Compound; Symmetry; Case; Method; Mean electron effective mass [m_e]
Sc5In2GaN8; Cm; +1.5% uniaxial strain along [100], other dimensions held; PBEsol; 0.42
Mg4Zn3O7; Cm, no. 8; uniaxially strained by +3% along [001], zero transverse strain; LDA; 0.27